GGA-PBEsol run on tellurium (Te) [Pm-3m] (remark: doubtful) finished: shear modulus (Hill average) = 7.20 GPa, Young's modulus (Hill average) = 20.76 GPa, elastic constant C11 = 96.71 GPa, elastic constant C12 = 39.87 GPa [measured: Te (A8, P3121): shear modulus = 15.7 GPa, Young's modulus = 41.2 GPa]
PET-OMat-S (machine-learned potential) run on ordered AlP0.5As0.5 [R3m] finished: shear modulus (Hill average) = 42.63 GPa, Young's modulus (Hill average) = 107.2 GPa, elastic constant C11 = 138.2 GPa, elastic constant C12 = 45.38 GPa, elastic constant C13 = 37.18 GPa, elastic constant C33 = 147.5 GPa
optB88-vdW run on AlN [P-6m2] finished: shear modulus (Hill average) = 50.48 GPa, Young's modulus (Hill average) = 129.7 GPa, elastic constant C11 = 414.6 GPa, elastic constant C12 = 262.0 GPa, elastic constant C13 = 27.74 GPa [measured: AlN (P63mc): shear modulus = 130 GPa; AlN (hexagonal, P63mc): Young's modulus = 310 GPa]
SevenNet-0 (machine-learned potential) run on InScN2 [P3m1] finished: shear modulus (Hill average) = 43.26 GPa, Young's modulus (Hill average) = 117.3 GPa, elastic constant C11 = 210.5 GPa, elastic constant C12 = 117.7 GPa, elastic constant C13 = 103.5 GPa, elastic constant C33 = 163.0 GPa
SevenNet-0 (machine-learned potential) run on InGaTiAs3 [P3m1] finished: shear modulus (Hill average) = 14.06 GPa, Young's modulus (Hill average) = 38.32 GPa, elastic constant C11 = 64.06 GPa, elastic constant C12 = 37.49 GPa, elastic constant C13 = 33.51 GPa, elastic constant C33 = 82.63 GPa
MACE-MPA-0 (machine-learned potential) run on K2TaVO6 [Fm-3m] finished: shear modulus (Hill average) = 108.1 GPa, Young's modulus (Hill average) = 268.0 GPa, elastic constant C11 = 341.3 GPa, elastic constant C12 = 86.46 GPa, elastic constant C44 = 96.84 GPa, Poisson's ratio (Hill average) = 0.239
PET-MAD-S 1.6 (machine-learned potential) run on Hf4RuN5 [I4/mmm] finished: shear modulus (Hill average) = 61.47 GPa, Young's modulus (Hill average) = 169.3 GPa, elastic constant C11 = 392.9 GPa, elastic constant C12 = 210.6 GPa, elastic constant C13 = 97.53 GPa, elastic constant C33 = 467.7 GPa
GGA-PBEsol run on In3NAs2 [I-4m2] finished: shear modulus (Hill average) = 27.81 GPa, Young's modulus (Hill average) = 73.91 GPa, elastic constant C11 = 118.8 GPa, elastic constant C12 = 43.84 GPa, elastic constant C13 = 59.02 GPa, elastic constant C33 = 88.74 GPa